Calculated properties

RbZnAlF6 (Imma) by G0W0@r2SCAN → minimum over k of E_c(k) − E_v(k) in r2SCAN-based G0W0 9.76 eV, energy of the minimum direct gap above E_g in r²SCAN-based G₀W₀ 0.00 eV
BaF12V2 (#203), start: r²SCAN by G0W0@r2SCAN → minimum over k of E_c(k) − E_v(k) in r2SCAN-based G0W0 7.99 eV, energy of the minimum direct gap above E_g in r²SCAN-based G₀W₀ 0.00 eV
Na2Se2O7 (P-1) by G0W0@r2SCAN → minimum over k of E_c(k) − E_v(k) in r2SCAN-based G0W0 7.15 eV, energy of the minimum direct gap above E_g in r²SCAN-based G₀W₀ 0.05 eV
β-Li3PO4 (Pmn21) by G0W0@r2SCAN → minimum over k of E_c(k) − E_v(k) in r2SCAN-based G0W0 10.03 eV, energy of the minimum direct gap above E_g in r²SCAN-based G₀W₀ 0.13 eV; vs measured: Li3PO4 (γ, Pnma): band gap 8.0 eV (single crystal)
LiLuN4O12 (#82), start: r²SCAN by G0W0@r2SCAN → minimum over k of E_c(k) − E_v(k) in r2SCAN-based G0W0 9.06 eV, energy of the minimum direct gap above E_g in r²SCAN-based G₀W₀ 0.02 eV
K3TmSb2 (Ibam), start: r²SCAN by G0W0@r2SCAN (remark: 4f levels left out) → minimum over k of E_c(k) − E_v(k) in r2SCAN-based G0W0 2.15 eV, energy of the minimum direct gap above E_g in r²SCAN-based G₀W₀ 0.00 eV
Mg3Al3N5 (P2/m) by G0W0@r2SCAN → minimum over k of E_c(k) − E_v(k) in r2SCAN-based G0W0 3.99 eV, energy of the minimum direct gap above E_g in r²SCAN-based G₀W₀ 0.00 eV
Ba4O9Sb2 (#15), start: r²SCAN by G0W0@r2SCAN → minimum over k of E_c(k) − E_v(k) in r2SCAN-based G0W0 3.34 eV, energy of the minimum direct gap above E_g in r²SCAN-based G₀W₀ 0.02 eV
Cs2ZnGe4S10 (I-4), start: r²SCAN by G0W0@r2SCAN → minimum over k of E_c(k) − E_v(k) in r2SCAN-based G0W0 4.69 eV, energy of the minimum direct gap above E_g in r²SCAN-based G₀W₀ 0.21 eV
BaO9S3 (#44) by G0W0@r2SCAN → minimum over k of E_c(k) − E_v(k) in r2SCAN-based G0W0 6.92 eV, energy of the minimum direct gap above E_g in r²SCAN-based G₀W₀ 0.03 eV
La3O6Y (#12), start: r²SCAN by G0W0@r2SCAN → minimum over k of E_c(k) − E_v(k) in r2SCAN-based G0W0 5.94 eV, energy of the minimum direct gap above E_g in r²SCAN-based G₀W₀ 0.18 eV
BaSb2Te4 (#62), start: r²SCAN by G0W0@r2SCAN → minimum over k of E_c(k) − E_v(k) in r2SCAN-based G0W0 0.82 eV, energy of the minimum direct gap above E_g in r²SCAN-based G₀W₀ 0.15 eV
SrGa2Si2O8 (P21/c), start: r²SCAN by G0W0@r2SCAN → minimum over k of E_c(k) − E_v(k) in r2SCAN-based G0W0 7.39 eV, energy of the minimum direct gap above E_g in r²SCAN-based G₀W₀ 0.00 eV
Ag3Ge3P6Sn2 (#217) by G0W0@r2SCAN → minimum over k of E_c(k) − E_v(k) in r2SCAN-based G0W0 0.60 eV, energy of the minimum direct gap above E_g in r²SCAN-based G₀W₀ 0.02 eV
K3LiGe4 (Pnma), start: r²SCAN by G0W0@r2SCAN → minimum over k of E_c(k) − E_v(k) in r2SCAN-based G0W0 2.14 eV, energy of the minimum direct gap above E_g in r²SCAN-based G₀W₀ 0.00 eV
O7Sc2Ti2 (#12) by G0W0@r2SCAN → minimum over k of E_c(k) − E_v(k) in r2SCAN-based G0W0 6.18 eV, energy of the minimum direct gap above E_g in r²SCAN-based G₀W₀ 0.14 eV
LuO19Ta7 (#188) by G0W0@r2SCAN → minimum over k of E_c(k) − E_v(k) in r2SCAN-based G0W0 5.15 eV, energy of the minimum direct gap above E_g in r²SCAN-based G₀W₀ 0.00 eV
O5P2 (#15) by G0W0@r2SCAN → minimum over k of E_c(k) − E_v(k) in r2SCAN-based G0W0 9.22 eV, energy of the minimum direct gap above E_g in r²SCAN-based G₀W₀ 0.06 eV
F6GeTi (#148), start: r²SCAN by G0W0@r2SCAN → minimum over k of E_c(k) − E_v(k) in r2SCAN-based G0W0 7.84 eV, energy of the minimum direct gap above E_g in r²SCAN-based G₀W₀ 0.00 eV
B2O3 (#167) by G0W0@r2SCAN → minimum over k of E_c(k) − E_v(k) in r2SCAN-based G0W0 8.86 eV, energy of the minimum direct gap above E_g in r²SCAN-based G₀W₀ 0.18 eV
H11N30ReSi18 (#1), start: r²SCAN by G0W0@r2SCAN → minimum over k of E_c(k) − E_v(k) in r2SCAN-based G0W0 2.82 eV, energy of the minimum direct gap above E_g in r²SCAN-based G₀W₀ 0.00 eV
α-AlO4P by G0W0@r2SCAN → minimum over k of E_c(k) − E_v(k) in r2SCAN-based G0W0 9.79 eV, energy of the minimum direct gap above E_g in r²SCAN-based G₀W₀ 0.09 eV
ordered Sn0.125Ge0.875P2 (#6), start: r²SCAN by G0W0@r2SCAN → minimum over k of E_c(k) − E_v(k) in r2SCAN-based G0W0 1.80 eV, energy of the minimum direct gap above E_g in r²SCAN-based G₀W₀ 0.00 eV
Y6ZnGe2S14 (P3) by G0W0@r2SCAN → minimum over k of E_c(k) − E_v(k) in r2SCAN-based G0W0 3.47 eV, energy of the minimum direct gap above E_g in r²SCAN-based G₀W₀ 0.00 eV
perovskite HfS3Sr (#62), start: r²SCAN by G0W0@r2SCAN → minimum over k of E_c(k) − E_v(k) in r2SCAN-based G0W0 1.92 eV, energy of the minimum direct gap above E_g in r²SCAN-based G₀W₀ 0.00 eV
CKO3 (#18) by G0W0@r2SCAN → minimum over k of E_c(k) − E_v(k) in r2SCAN-based G0W0 8.96 eV, energy of the minimum direct gap above E_g in r²SCAN-based G₀W₀ 0.03 eV
CsF2Hg (#129) by G0W0@r2SCAN → minimum over k of E_c(k) − E_v(k) in r2SCAN-based G0W0 2.69 eV, energy of the minimum direct gap above E_g in r²SCAN-based G₀W₀ 0.44 eV
LiN2O6Rb (#148) by G0W0@r2SCAN → minimum over k of E_c(k) − E_v(k) in r2SCAN-based G0W0 7.05 eV, energy of the minimum direct gap above E_g in r²SCAN-based G₀W₀ 0.00 eV
Hg2CdF6 (Cmce) by G0W0@r2SCAN → minimum over k of E_c(k) − E_v(k) in r2SCAN-based G0W0 4.36 eV, energy of the minimum direct gap above E_g in r²SCAN-based G₀W₀ 0.10 eV
Ag6KLaO12SbSc3 (#149), start: r²SCAN by G0W0@r2SCAN → minimum over k of E_c(k) − E_v(k) in r2SCAN-based G0W0 2.90 eV, energy of the minimum direct gap above E_g in r²SCAN-based G₀W₀ 0.00 eV
AlBrF4 (P21/c) by G0W0@r2SCAN → minimum over k of E_c(k) − E_v(k) in r2SCAN-based G0W0 6.39 eV, energy of the minimum direct gap above E_g in r²SCAN-based G₀W₀ 0.08 eV
Ba2ZnMoO6 (Fm-3m), start: r²SCAN by G0W0@r2SCAN → minimum over k of E_c(k) − E_v(k) in r2SCAN-based G0W0 3.88 eV, energy of the minimum direct gap above E_g in r²SCAN-based G₀W₀ 0.06 eV